First-principles data

compound; space group; system; theory; calculated smallest direct gap [eV]; experiment
SrCu2Se2; P-3m1; (10-11) surface, 9.5 Å film; HSE06; 1.873; -
Mo3S2Se3Te; Cm; freestanding sheet, 1 layer; rVV10; 1.410; -
Cd3HgS2Te2(11-20); P3m1; 4.4 Å film; r2SCAN; 2.454; -
MgHg2Se3; Imm2; (100) surface, 8.6 Å film; LDA; 1.060; -
Li2PbGeSe4(100); I-42m; 10.3 Å film; HSE06; 2.456; -
high-pressure orthorhombic iron tetraphosphide; -; -; LDA; 1.024; FeP4 (monoclinic, P21/c): band gap = 0.32 eV (300 K, thermal gap, twice the resistivity activation energy, resistivity vs temperature)
chalcopyrite ZnSiSb2(110); -; 10.7 Å film; HSE06; 1.104; -
SrSn2Se3; P-3m1; -; GW (G0W0 from r2SCAN); 0.674; -
CsLi2BiBr6(11-20); R-3; 10.4 Å film; HSE06; 3.845; -
CdZnS2(100); P-4m2; 9.8 Å film; HSE06; 2.830; -
Cd4HgS4Se(11-20); R3m; 6.2 Å film; HISS+SOC; 2.754; -
YTlGeBr6; -; (11-20) film, about 14 Å thick (on the ordered crystal's own axes), with Cl for the outermost Br; HISS; 4.486; -